Calculated properties

Hf1 N4 O2 Rb1 Zr4 (P-6m2)
functional: DFT-r2SCAN
theoretical density: 7.66 g cm⁻³
energy above the lowest-energy combination of other phases: 109 meV/atom
E_coh: 6.70 eV/atom
electronic density of states at the Fermi level N(EF): 0.34 per eV per atom